Calculated properties

Calculations on the Cl–C complex (Cl_C–C_Si) in 4H-SiC (4H polytype, charge +2, spin 1/2, on the hexagonal site of Si and the quasi-cubic site of C, about Cs symmetry, nucleus: C with 4 Si at 1.88 to 1.89 Å, 4.35 Å from the atom with the most spin, mean of 2 alike) with r2SCAN on HSE06 geometries yield a spin density integrated over the atom's Voronoi cell of 0.017 electrons.
Calculations on a perovskite cell of 8 SrTiO3 units with co-substitution of 1 Sr by Bi and 1 Ti by Sc (one quasi-random cell, stress-free, space group R3, pseudocubic axes a ≤ b ≤ c, single domain at 0 K and fixed strain) with r2SCAN+rVV10 with PBEsol's Born charges and ε∞ (remark: this method missed its lab check; the cell is polar, so this may be a frozen ferroelectric's response; omits the quantum motion that keeps real SrTiO3 non-polar) yield a dielectric constant along c between fields of ±1 MV/cm of 79.7, an induced polarization P_ind at E = 1 MV/cm (along c, stiffer polarity) of 5.31 μC/cm², an electrostatic energy density stored under a c-axis field of 1 MV/cm in the stiffer sense of 2.54 J/cm³, a field-induced polarisation along c at 1 MV/cm, softer sense of 8.63 μC/cm² and an electrostatic energy density stored under a field of 1 MV/cm applied in the softer sense of the c axis of 4.89 J/cm³.
With r2SCAN on r2SCAN+rVV10 geometries, we obtain for a C atom (in C4H13N2Si; bonded to 3 H and N; one of 4 alike) of the adsorbed product of the step SiH(NMe2)3 → SiH(NMe2)2* + NMe2* on bare Ge(100) in the p(2×2) buckled-dimer reconstruction (coverage 0.78 per nm²) (remark: the product may have lower forms) a ground-state partial charge on C from Bader analysis of 0.34 e, a Bader charge on C in the core-hole state, including the charge of the hole of -0.81 e, a Bader electrons gained by the adsorbate upon core-hole creation (overestimates the charge transfer) of 0.28 and a difference between the highest and lowest initial-state C 1s shifts of like atoms of 0.26 eV.
Calculations on dissolved Fe in W (space group #223) with optB86b-vdW on r2SCAN geometries (remark: the same calculation in r2SCAN missed its lab check) yield an equilibrium activation energy for diffusion by the interstitial mechanism, relative to its most stable site of 4.81 eV.
With DFT-HSE06, we obtain for Y on Al's site next to Y on Al's site in α-Al2O3 (space group R-3c) (charge +2, spin 1, about C1 symmetry, nucleus: Y with 8 O at 2.07 to 2.99 Å, part of the defect, 4.27 Å from the atom with the most spin) (remark: the isotropic part lacks core polarization) an A_iso(⁸⁹Y) of -10.4 MHz and an axial component b of the ⁸⁹Y hyperfine tensor (where A∥ = a + 2b) of -1.99 MHz.
With rev-vdW-DF2//r2SCAN+rVV10, we obtain for the etch step *Ga + *OH + HF(g) → *Ga-F + H2O(g) (HF turning OH into H2O; once the site has reacted with 1 HF) on bare β-Ga2O3(010) (1.37 nm² cell) (remark: not checked against measurements; includes a rearrangement after desorption; the surface is metastable, as it has a lower form) a desorption energy E_des of the volatile product of 1.56 eV.
Calculations on layered hexagonal (held flat) Al0.67Sc0.33N with Mg on 8.33% of the cation sites and Si on 8.33% of the cation sites (stress-free, one quasi-random Al24Sc16Si4Mg4N48 cell) with DFT (LDA) (remark: not checked against measurements) yield a unit-cell parameter a of 3.418 Å and a unit-cell edge c of 4.225 Å.
With PBEsol on HSE06 geometries, we obtain for the Mg–Li complex (Mg_Al–Li_Al) in AlN (charge 0, spin 3/2, about Cs symmetry, nucleus: Al with 4 N at 1.87 to 1.89 Å, 3.74 Å from the atom with the most spin, mean of 2 alike) a ²⁷Al CQ of 3.16 MHz and a spin density integrated over the atom's Voronoi cell of 0.000 electrons.
With LAK on r2SCAN geometries, we obtain for an H atom (neighbours Ga at 1.69 Å (which has 4 O), In at 2.12 Å (4 O), In at 2.34 Å (4 O); nearest O at 2.50 and 2.52 Å) at an O vacancy holding one H (charge +1; as H on metal; the missing O was bonded to 2 In and 1 Ga; nearest metals Ga at 1.7 Å, In at 2.2 Å, In at 2.3 Å, Ga at 3.0 Å and Zn at 3.1 Å) in InGaZnO4 in a low-density amorphous state at 4.75 g/cm³ (remark: such values missed their lab check, which had only other elements; a learned potential made the glass) a ²H quadrupolar coupling constant (C_Q) of 0.058 MHz and an asymmetry parameter of the nuclear quadrupole interaction of 0.46.
With PBEsol ΔSCF on r2SCAN+rVV10 geometries, we obtain for a C atom (bonded to 3 H and Si; C-Si 1.85 Å) of intact adsorbed SiMe2Cl2 on hydroxylated monoclinic HfO2(-111), with 2.3 terminal OH and 2.3 bridging OH per nm² (coverage 0.76 per nm²) (remark: not checked against measurements; partly dissociated, with a bond stretched by over 18%; at best metastable, as a reacted form is lower) a core-level C 1s binding-energy shift (relative to C bonded to 3 H and Si in gaseous SiMe2Cl2) of -1.25 eV.
With DFT-PBEsol, we obtain for the band of the antisymmetric Ga-N stretch of N bonded to three Ga and Hf (mixed with the symmetric Hf-N stretch of N bonded to three Ga and Hf; the highest in wavenumber of 3 such; one mode per cell) at the reacting site after the step HfCl4 → HfCl3* + Cl* on bare (10-10) surface of GaN (1.0 nm² cell) (remark: not checked against measurements; the product may have lower forms) an infrared band strength per cell for out-of-plane polarisation of 26 km/mol.
Calculations on one impact of a neutral 25 eV Ar atom on β-Si3N4(0001) (6.0 NH2, 6.0 NH per nm²) after NH2 → F exchange at 4.0 per nm² (incident along the normal, aimed at a point 0.1 Å from the highest Si atom, on a line that passes 0.54 Å from H 0.8 Å above the top and 0.95 Å from N at the top, slab at 0 K, at the moment of the greatest force on the projectile) with r2SCAN molecular dynamics (remark: one trajectory, not a mean) yield a F_net on the projectile of 14.9 eV/Å, a separation between the projectile and its nearest Si neighbour of 1.90 Å and a projectile depth d below the host's uppermost atom (d < 0 above it) of 0.00 Å.
Calculations on a Cl atom (bonded to P, and to Ni of the surface; one of 2 alike) of intact adsorbed PCl3 on clean (010)-oriented NiSi surface (Pnma convention, b shorter than a and c) (coverage 0.89 per nm²) with r2SCAN ΔSCF on r2SCAN+rVV10 geometries (remark: not checked against measurements; the thin slab distorts; the surface is metastable, as it has a lower form; at best metastable, as a reacted form is lower) yield a Cl 2p3/2 binding energy shift relative to Cl bonded to P in gas-phase PCl3 (work function of the adsorbate-free surface added) of -3.32 eV, a Cl 2p3/2 BE shift, initial-state part (adsorbate-free surface WF added, reference: Cl bonded to P in gas-phase PCl3) of -0.50 eV and an electronic relaxation part of the work-function-corrected chlorine 2p3/2 XPS shift vs. Cl attached to P in PCl3 vapour (Φ of the adsorbate-free surface added) of -2.82 eV.
With r2SCAN with half a core hole, we obtain for an O atom (neighbours Ga at 1.81 Å (which has 4 O), Zn at 1.89 Å (4 O), Ga at 1.90 Å (3 O); 2.96 Å from the defect) at an O vacancy (charge 0; the missing O was bonded to 1 Ga and 2 Zn; nearest metals Ga at 1.5 Å, Zn at 1.8 Å, Zn at 2.1 Å, Ga at 2.8 Å and Ga at 3.3 Å) in amorphous GaZnO_x (Ga/Zn = 1/1) (1 eV broadening, energy scale calibrated to ZnO's measured peak) (remark: such values missed their lab check; a learned potential made the glass) a rising-edge energy at 0.25 Mb in the O K-edge absorption spectrum of 532.06 eV, a centroid energy of the O K-edge absorption spectrum between 528 and 548 eV of 539.16 eV, an O K-edge NEXAFS peak position (1st of 3) of 535.8 eV, an E_peak (O K-edge XAS, 2nd of 3 peaks) of 539.0 eV and an O K-edge XANES peak position (peak 3 of 3) of 546.2 eV.
With DFT-r2SCAN, we obtain for an O atom (bonded to 4 In; 3.14 Å from the defect) at an O vacancy holding two H (charge 0; as two H on metals; the missing O was bonded to 4 In; nearest metals In at 2.1 Å, In at 2.2 Å, In at 2.4 Å, In at 2.9 Å and In at 3.9 Å) in In2O3 (amorphous) (remark: such values missed their lab check; a learned potential made the glass) a ¹⁷O quadrupole coupling constant (C_Q) of 3.23 MHz and an asymmetry parameter of the nuclear quadrupole interaction of 0.48.
With DFT-r2SCAN, we obtain for wurtzite ZnO with Na on 8.33% of the cation sites and In on 8.33% of the cation sites (stress-free, one quasi-random Zn40Na4In4O48 cell, uniform polarization reversal through the layered hexagonal structure) (remark: the same calculation in r2SCAN+rVV10 missed its lab check; real films switch at far lower fields) a homogeneous-switching coercive field from the path's steepest slope, forward of 12.5 MV/cm and an intrinsic coercive field for backward switching, from the steepest slope of the energy path of 10.5 MV/cm.
With r2SCAN+rVV10 with HSE06 band edges, we obtain for a Mg-on-Al substitution in Al2SbAs (space group #115) (an ordered alloy, with the pure elements as reservoirs) (remark: not checked against measurements) a midgap formation energy of 0.23 eV and a lowest-formation-energy charge state at midgap of -1 e.
Calculations on dissociation of adsorbed SiCH3 into adsorbed CH3 and adsorbed Si on Ni-terminated δ-Ni2Si(100), axes ordered b < a < c, at a PF3 precoverage of 2.9 nm⁻² (1.05 nm² cell) with r2SCAN+rVV10//rev-vdW-DF2 (remark: the same calculation in rev-vdW-DF2 missed its lab check on clean surfaces' barriers) yield an intrinsic activation energy of the surface step, from the adsorbed reactant of 1.40 eV, a transition-state energy relative to the separately adsorbed products of 1.00 eV and a ΔΔE_TS (covered − clean, each vs. gas phase) of 0.30 eV.
With DFT-PBEsol, we obtain for polar Pca2₁ HfO2 with cation-site fractions of 6.25% Ba and 6.25% Mo (stress-free, one quasi-random Hf28Ba2Mo2O64 cell, uniform polarization reversal with the polar and spacer layers swapping roles) (remark: not checked against measurements) an activation barrier for ferroelectric switching of 23.4 meV per formula unit, a relative energy of the reversed state (initial state = 0, dopants not redistributed) of -8.6 meV per formula unit and a Ps along c (ΔP/2) of 50.7 μC/cm².
With BEEF-vdW on rev-vdW-DF2 geometries, we obtain for an ordered monolayer of the carboxylic acid C12H25NO2 (R-COOH → RCOO* + ½ H2, R = 11-aminoundecyl) on bare Ni(111) substrate (3.85 molecules per nm², 1 per cell) (remark: not checked against measurements; uncertain by about 0.2 μB) an adsorption-induced change in the spin magnetic moment of the ferromagnetic slab of 0.1 μB per molecule.
Calculations on vacancy-assisted Co migration in Pd2Si (space group #189) (on Pd's site, paired with a vacancy of Pd, rich limits set by the pure elements or spontaneous vacancies, ignoring other compounds) with RPBE on r2SCAN geometries (remark: the same calculation in r2SCAN missed its lab check; a lower path may be missing; diffusion in real samples may be far faster) yield an activation energy of diffusion with equilibrium vacancies, Pd-rich of 2.79 eV and an activation energy of diffusion with equilibrium vacancies, Si-rich of 1.80 eV.
With r2SCAN on r2SCAN+rVV10 geometries, we obtain for Sb-doped 2H-MoS2 (P63/mmc) with 1% of S sites substituted (3.7×10²⁰ cm⁻³) (bulk layered crystal, periodic array of neutral dopants, at the undoped r2SCAN+rVV10 lattice, no spin-orbit coupling) (remark: not checked against measurements) a Fermi-surface band velocity as a fraction of the undoped band's, corrected for folding by the dopant superlattice of 0.92, a spectral weight retained by the unfolded band at EF of 89 %, a Sb band character at EF of 3.3 % and a projected weight of the undoped band on the atom to be replaced, at the Fermi surface of 0.3 %.
With r2SCAN+rVV10, we obtain for orthorhombic antipolar ZrO2 (space group No. 61, Pbca) containing aluminum on 6.25% and tantalum on 6.25% of its cation sites (clamped to the polar phase's (001) plane at +2% biaxial strain, in its own lowest orientation, one quasi-random Zr28Al2Ta2O64 cell) an effective coordination number around O of 3.3 and an average bond length of O of 2.133 Å.
With r2SCAN+rVV10, we obtain for CO adsorbed on the Pt(111)(2×2)-O surface with O in fcc hollows at 1/4 ML (coverage 0.94 per nm², intact) (remark: not checked against measurements; at best metastable, as a reacted form is lower in r2SCAN+rVV10; a bond of the surface opens) an adsorption energy, defined as E(adsorbate/surface) − E(surface) − E(free adsorbate) of -1.84 eV.
Calculations on a Sc-on-Sn substitution in rutile SnO2 (in its lowest form at each charge) with DFT-HSE06 (remark: not checked against measurements) yield a ΔV_rel (q = -1, EF = EV) of 2.4 Å^3, an Ω_rel for q = -1 with EF at the conduction-band minimum of -6.4 Å^3, a strain derivative of the defect formation energy, dE_f/dε, for biaxial tension in the (001) plane, q = -1, EF at the VBM of -43 meV/% and a strain coefficient of the formation energy for uniaxial stress along [100], tension positive, charge state q = -1, EF = VBM of -9 meV/%.
Calculations on CO adsorbed on the Si-terminated NiSi2(111) surface precovered with 15.6 Si atoms/nm² (1.15 nm² cell) with optB88-vdW//rev-vdW-DF2 (remark: the same calculation in rev-vdW-DF2 missed its lab check on clean surfaces; it binds differently on the clean surface) yield a coverage-induced change in adsorption energy from the clean surface (positive if weaker) of 0.13 eV.
With DLPNO-CCSD(T)/CBS//B3LYP-D4 plus ωB97M-V/SMD solvation, we obtain for neutral In–As bond hydrolysis in In(OH)2(H2O)–AsH2 (InAs cluster model) in water (no further explicit waters, etchant at 1 mol/L, hydrolysis) (remark: this method missed its lab check; in ωB97M-V/SMD it lies below a neighboring minimum, so is no barrier from that side; includes the metal's uptake of water; the metal may hold too few waters) a G_rel(TS2) at 25 °C (In–As bond rupture, isolated reactants = 0) of 67.4 kJ/mol.
Calculations on an added Al atom (bonded to 5 O at 1.81 to 2.06 Å; 1.3 Å into the monoclinic HfO2 from the interface) at an O vacancy with 2 Al in place of 2 Hf beside it (charge 0; 1.3 Å into the monoclinic HfO2 from the interface) in a stack of interface model of monoclinic HfO2(001) on a-SiO2 with HSE06 ΔSCF (remark: atoms' shifts narrowly missed their lab check; one small model of the interface) yield a core-level Al 2p binding energy (from the valence band maximum of monoclinic HfO2, calibrated to one measured line) of 72.31 eV.
With DFT-r2SCAN, we obtain for an O atom (bonded to 1 In and 2 Ga; 2.97 Å from the defect) at an O vacancy holding one H (charge -1; as H on metal; the missing O was bonded to 2 In and 1 Ga; nearest metals In at 1.6 Å, Ga at 1.8 Å, In at 2.5 Å, Ga at 3.1 Å and Ga at 3.3 Å) in amorphous InGaO_x (In/Ga = 1/2) (remark: not checked against measurements; a learned potential made the glass; metals trap two of the electrons, and in HSE06 such forms are almost never as stable as charge +1; without the cell's charged background, about 0.2 eV higher per unit of positive charge; with the core hole its sign may differ) an initial-state O 1s binding energy relative to the average for oxygen in the defect-free film of 0.17 eV and an initial-state O 1s core-level binding energy shift relative to the same atom in the defect-free structure of -0.14 eV.
With HSE06 on r2SCAN geometries, we obtain for an O atom (bonded to 3 In and 1 Ga; 2.90 Å from the defect) at an O vacancy holding two H (charge 0; as two H on metals; the missing O was bonded to 2 Ga and 1 Zn; nearest metals Ga at 1.6 Å, Ga at 2.1 Å, Zn at 2.1 Å, Ga at 3.2 Å and In at 3.5 Å) in a-In–Ga–Zn–O with cation ratio In:Ga:Zn = 10:1:1 (remark: such values missed their lab check; a learned potential made the glass; includes a lasting rearrangement of the glass) a ¹⁷O quadrupole coupling constant (C_Q) of -2.11 MHz.
Calculations on an O atom (bonded to 2 Si at 1.61 to 1.66 Å with an angle of 138°; 2.4 Å from the defect's centre; 3.7 Å into the amorphous SiO2 from the electrode's outer plane) at an O vacancy (1.9 Å into the amorphous SiO2 from the electrode's outer plane) in a stack of TiN(001)–amorphous SiO2–TiN(001) junction with O added at an areal density of 1.7 nm⁻² with DFT-r2SCAN (remark: one small model of the interface) yield a Bader partial charge q of oxygen (ground state) of -1.68 e and a number of extra electrons on the core-ionised atom in bands within approximately 1 eV of the Fermi level of 0.00.
With RPBE ΔSCF on r2SCAN+rVV10 geometries, we obtain for a C atom (bonded to 2 H, O and C; one of 3 alike) of intact adsorbed (3-aminopropyl)triethoxysilane on adsorbate-free Mo(110) (coverage 0.65 per nm²) (remark: its lab check passed, but had no case like this) a C 1s BE (vs. EF, one-point calibration to experiment) of 286.53 eV.